Sc4AgHg2In (R-3m, rhombohedral); PET-OMat-S (machine-learned potential); frequency of the lowest Γ-point optical mode (negative values denote imaginary frequencies) 52.17 cm^-1
MgCdZn4Se6 (P3m1, trigonal), -0.75% axial strain in the [1-100] direction; DFT-r2SCAN; atomic volume 24 Å3/atom
LaHI2 (P6_3/mmc, hexagonal); vdW-DF; atomic volume 33 Å3/atom
ordered Ge0.6Sn0.4Se0.2Te0.8 (Imm2, orthorhombic), +3% biaxial strain parallel to (001); DFT-PBEsol; calculated E_gap 0.0 eV
Ca3MgMo4O16 (C2); DFT-HSE06; calculated direct band gap 4.206 eV
HfZr2Cu (P4/mmm); DFT-r2SCAN; single-crystal elastic constant C33 152.2 GPa; single-crystal elastic constant C44 62.52 GPa; Poisson's ratio (Voigt–Reuss–Hill average) 0.310; aggregate compressional wave velocity VP 4.463 km/s; vt (polycrystal) 2.341 km/s; θD from elastic constants 287.2 K
Sr2Mg5Si3 (P4mm); PET-MAD-S 1.6 (machine-learned potential); single-crystal elastic constant C44 36.89 GPa; Poisson's ratio (Voigt–Reuss–Hill average) 0.194; aggregate compressional wave velocity VP 5.859 km/s; vt (polycrystal) 3.611 km/s; θD from elastic constants 411.4 K
Mg5Y (C2/m); DFT-r2SCAN; E_f 0.0 eV/atom